DFT results

[HSE06 hybrid DFT] hexagonal AuPb in P63/mmc, hexagonal: theoretical band-gap energy = 0.00 eV
[SevenNet-0 (machine-learned potential)] hexagonal CoCu15 in P-6m2, hexagonal: bulk modulus K = 143 GPa
[DFT (PBEsol)] γ-dinickel orthosilicate: conduction-band effective mass = 0.96 m₀
[r2SCAN meta-GGA] trigonal Ta2MoSi2C5 in P3m1, trigonal, P3m1 order with 36% unlike pairs: theoretical density = 7.703 g/cm3, mean distance to the closest neighbouring atom = 1.969 Å, cell parameter a = 3.226 Å, c lattice constant = 27.46 Å